compound & system & method & remark & result \\
\hline
bare (0001) surface of α-quartz SiO$_{2}$, capped by siloxane (Si–O–Si) bridges & etch step (*O)SiF3 + Cl2(g) → *OCl + SiClF3(g) (Cl2 breaking the last Si-O back bond; once the site has reacted with 3 HF), 1.44 nm² surface cell & rev-vdW-DF2//r²SCAN+rVV10 & not checked against measurements & adsorption energy E$_{ads}$ before reaction (negative = exothermic) -0.21 eV; E$_{rxn}$ (non-interacting products minus non-interacting reactants) 1.24 eV; reaction energy from separated reactants to adsorbed products 1.03 eV; energy required to desorb the volatile reaction product 0.21 eV \\
bond scission of adsorbed BH$_{2}$F that gives BH$_{2}$* and F* on rhodium (100) & - & optB88-vdW//rev-vdW-DF2 & not checked against measurements & reaction energy with each species adsorbed separately -1.09 eV \\
a free-standing (010) film of 4 cation layers cut from antipolar orthorhombic (Pbca) ZrO2 & indexed on a 10.1 × 5.3 × 5.1 Å cell, bare & one-shot HSE06 on r²SCAN+rVV10 orbitals and geometries & not checked against measurements; it may have no barrier to the lower form; only metastable & surface energy γ (mean of both faces) 1.51 J/m^2; E − E(bulk monoclinic P21/c) 658.1 meV per cation \\
surface step MoF$_{6}$* + B* → MoF$_{5}$* + BF* on an Mo(110) slab carrying 23.2 preadsorbed B atoms per nm² & surface cell area 1.12 nm² & harmonic transition-state theory on rev-vdW-DF2 & this method missed its lab check on clean surfaces' barriers; the path's real top is probably higher; only an estimate, as no saddle converged & lg(k$_{f}$/s⁻¹) at 200 °C, site-normalised, unit coverages 10.5; lg(k$_{f}$/s⁻¹) at 300 °C, site-normalised, unit coverages 11.1; lg(k$_{f}$/s⁻¹) at 400 °C, site-normalised, unit coverages 11.5 \\
bare, unpassivated (110) RuAl & surface Al atom (bonded to 6 Ru and 3 Al, and to Ru of the adsorbate; 0.2 Å below the adsorbate-free surface's top heavy atom; one of 2 alike) beside intact adsorbed (benzene)(1,3-cyclohexadiene)ruthenium, adsorption density 1.00 nm⁻² & PBEsol ΔSCF on r²SCAN+rVV10 geometries & its lab check passed, but had no case like this; partly dissociated, with a bond stretched by over 18%; at best metastable, as a reacted form is lower & XPS chemical shift of Al 2p3/2 from the substrate component -0.08 eV \\
amorphous AlOF & ligand transfer F* + NbCl5 → Cl* + NbFCl4, which hands Cl to a top Al atom (originally bonded to 4 F and 2 O), 1.39 nm² cell & HSE06-D3(BJ)//r²SCAN+rVV10 & r2SCAN+rVV10 missed its lab check on barriers; a higher saddle may lie on the way; a lower path may exist; one site of one small amorphous model; the barrier may be largely the molecule's release from another site; the starting site has a lower form & reaction barrier with respect to the adsorbed reactant 1.45 eV; E$_{TS}$ relative to the separated reactants -0.20 eV; E$_{a}$,rev (from the adsorbed products) 0.09 eV; overall energy barrier, desorption included (largest energy rise from any state to any later state) 1.70 eV \\
gas-phase electron-attachment dissociation of PH$_{2}$[N(SiMe3)2] into PH$_{2}$ + [N(SiMe3)2]⁻ & hmds: bis(trimethylsilyl)amido & B2GP-PLYP-D3(BJ)//ωB97X-D3(BJ) & not checked against measurements & thermochemical threshold at 0 K 0.79 eV \\
amorphous In-Zn oxide (In:Zn = 1:5) & O atom (bonded to 1 In and 3 Zn; 3.22 Å from the defect) at interstitial H (charge -1; as H on metal; nearest metals Zn at 1.6 Å, Zn at 1.6 Å, Zn at 2.6 Å, Zn at 2.7 Å and Zn at 2.9 Å) & r²SCAN & not checked against measurements; a learned potential made the glass; the structure isn't a minimum in HSE06; usually not the lowest form at this charge; includes a lasting rearrangement of the glass; without the cell's charged background, about 0.2 eV higher per unit of positive charge; with the core hole its sign may differ & initial-state O 1s core-level binding energy shift relative to the O average in the defect-free film 0.09 eV; initial-state O 1s core-level binding energy shift relative to the same atom in the defect-free structure 0.17 eV \\
bare amorphous InGaZnO$_{4}$ plus 7.7 HF/nm² & recoil ejection of H2O from the surface, H$_{2}$O launched as a whole with 1.765 eV along the outward normal, its O having 1 bond to surface Zn and lying 0.65 Å below the outermost atom, 1.16 nm² surface cell, T = 0 K, single trajectory & r²SCAN molecular dynamics & may be off, as the trajectory didn't conserve energy well; a learned potential made the glass & instantaneous restoring force experienced by the H$_{2}$O moiety at time 13.3 fs 1.05 eV/Å; instantaneous restoring force experienced by the H$_{2}$O moiety at time 26.8 fs 0.64 eV/Å; instantaneous restoring force experienced by the H$_{2}$O moiety at time 44.8 fs 0.34 eV/Å; instantaneous restoring force experienced by the H$_{2}$O moiety at time 64.3 fs 0.21 eV/Å; instantaneous restoring force experienced by the H$_{2}$O moiety at time 85.3 fs 0.13 eV/Å; instantaneous restoring force experienced by the H$_{2}$O moiety at time 109.3 fs 0.10 eV/Å \\
4H-SiC & Sc-Cl pair (Sc$_\text{Si}$–Cl$_\text{C}$), 4H polytype, charge +1, spin 1/2, on the quasi-cubic site of C and the quasi-cubic site of Si, about Cs symmetry, nucleus: Si with 3 C at 1.83 to 1.84 Å, 1 Cl at 2.53 Å and 2 Si at 2.60 to 2.61 Å, with the most spin & r²SCAN on HSE06 geometries & the isotropic part lacks core polarization & ²⁹Si Fermi contact term -160 MHz; silicon-29 dipolar hyperfine coupling constant (A∥ − A$_{iso}$)/2 -51.6 MHz \\
one C atom on the otherwise adsorbate-free, distorted (100) surface of cubic TaN & - & RPBE & not checked against measurements; the adatom is metastable, as it's lower once it enters or rearranges the surface; a soft, vacancy-free slab, unlike the real crystal & ΔE$_{ads}$ from the free atom (negative = exothermic) -6.931 eV \\
diffusion of the pair of substitutional Ta and a vacancy on Si sites in bulk C11b WSi2 & - & r²SCAN & not checked against measurements & E$_{m}$ 1.42 eV \\
amorphous gallium-zinc oxide (1:1 Ga:Zn) & Zn atom (bonded to 3 O and 1 H; to 4 O without the defect; 1.77 Å from the defect) at an O vacancy holding two H (charge 0; as two H on metals; the missing O was bonded to 1 Ga and 2 Zn; nearest metals Ga at 1.8 Å, Zn at 2.0 Å, Zn at 2.1 Å, Zn at 2.8 Å and Zn at 3.7 Å) & r²SCAN & such values missed their lab check; a learned potential made the glass & ⁶⁷Zn NQCC (C_Q) -19.4 MHz; η (EFG) 0.49 \\
Al-terminated D0₂₃-ZrAl$_{3}$(110) with adsorbed Al(CH$_{3}$CH(CH$_{2}$)CH$_{3}$)F$_{2}$ & - & detailed balance with unit sticking on r²SCAN+rVV10//rev-vdW-DF2 & the same calculation in rev-vdW-DF2 missed its lab check on binding energies & desorption rate constant at 200 °C, log10(k/s⁻¹) -7.0; desorption rate constant at 300 °C, log10(k/s⁻¹) -2.7; desorption rate constant at 400 °C, log10(k/s⁻¹) 0.4 \\
corundum (Al$_{2}$O$_{3}$) & Si-Mg pair (Si$_\text{Al}$–Mg$_\text{Al}$), charge +1, spin 1/2, about C1 symmetry, nucleus: Al with 6 O at 1.83 to 2.05 Å, 2.05 Å from the atom with the most spin & DD-PBE0 on HSE06 geometries & the isotropic part lacks core polarization & isotropic component of the aluminum-27 hyperfine interaction -9.38 MHz; ²⁷Al dipolar hyperfine coupling b (A$_{∥}$ = a$_{iso}$ + 2b) 0.95 MHz \\
amorphous indium-zinc oxide (1:2 In:Zn) & O atom (bonded to 1 In and 3 Zn at 1.98 to 2.18 Å), sample 3, generated by quenching, no defect introduced & r²SCAN with semicore states & such values missed their lab check; a learned potential made the glass & ¹⁷O quadrupolar coupling constant C_Q -2.16 MHz \\